DFT results

When Ru$_3$Ir$_2$Ni$_2$ (R$\bar{3}$m) (biaxially strained by +2% in the (10$\bar{1}$0) plane) is calculated with DFT (r2SCAN), the strain perpendicular to the (10$\bar{1}$0) plane is -1.228 %.

When C$_{10}$H$_{15}$N$_3$S$_8$ (P1) is calculated with PET-OMat-S+D3(BJ) (machine-learned potential), the volume per atom is 12.2 Å³/atom.

We ran rev-vdW-DF2 on SeTe (C2/m) (biaxially strained by -2% in the (001) plane) and found that its volume per atom is 30.1 Å³/atom.

When tetragonal AgInGeS4 (I-4, no. 82) is calculated with WC, the theoretical smallest direct gap is 1.529 eV.

We ran MACE-MPA-0 (machine-learned potential) on α-NbO$_2$ (I4$_1$/a) (biaxially strained by +1% in the (001) plane) (remark: without LO-TO splitting) and found that its maximum zone-center phonon frequency (no LO-TO splitting) is 606 cm^-1.

We ran SevenNet-l3i5 (machine-learned potential) on ordered CdSe$_{0.25}$S$_{0.25}$Te$_{0.5}$ (I$\bar{4}$) and found that its volume per atom is 31.9 Å³/atom.

We ran DFT-LDA on ordered Al$_{0.25}$Ga$_{0.75}$P$_{0.5}$As$_{0.5}$ (R3m) and found that its formation energy from the elements is -0.40 eV per atom.

We ran hybrid DFT (HSE06) on CuZrP$_2$ (P4/nmm) (under 6 GPa) and found that its theoretical VBM–CBM gap is 0.00 eV.

When LaOs$_4$As$_{12}$ (Im$\bar{3}$) (under 6 GPa) is calculated with PET-OMAD-S (machine-learned potential), the volume per atom is 17.6 Å³/atom.

When Zn$_2$SbMn$_3$O$_8$ (R$\bar{3}$m) is calculated with DFT (r2SCAN) (remark: not the ground state), the total magnetic moment per atom is 1.00 μB/atom.

We ran PBEsol+DMFT on W$_2$Ir$_3$Ni$_3$ (P$\bar{6}$m2) and found that its largest persistent d-electron local moment in the paramagnet is 0.101 μB, its largest instantaneous d-shell magnetic moment is 1.044 μB and its quasiparticle mass enhancement factor m*/m$_b$ is 1.219.

We ran MACE-MPA-0+D3(BJ) (machine-learned potential) on Ga$_2$AlAs$_3$ (Cmc2$_1$) (uniaxially strained by -1.5% along [100], zero transverse strain) and found that its ΔE vs. the undeformed cell is 2.074 meV atom⁻¹ and its uniaxial stress (+ tensile, − compressive) is -1.954 GPa.

When BeCdHgS$_3$ (Cm) is calculated with DFT (r2SCAN), the orientationally averaged effective hole mass (harmonic average) is 0.408 m0, the isotropic shear modulus μ (Hill approximation) is 25.24 GPa, the Young's modulus (Voigt–Reuss–Hill average) is 67.45 GPa, the Poisson's ratio (Voigt–Reuss–Hill average) is 0.336 and the polycrystalline longitudinal sound velocity is 4.341 km/s.

We ran DFT (r2SCAN) on KLiTlSb (R3m) (remark: without LO-TO splitting) and found that its maximum zone-center phonon frequency (no LO-TO splitting) is 354 cm^-1.

We ran DFT (PBEsol) on InGaMgO4 (R3m) (-1.6% biaxial strain in the (0001) plane) and found that its m$_e$* is 0.25 m0.

When TlMgSbBr$_6$ (P312) (under 0.5 GPa) is calculated with SevenNet-0 (machine-learned potential), the volume per atom is 35.3 Å³/atom.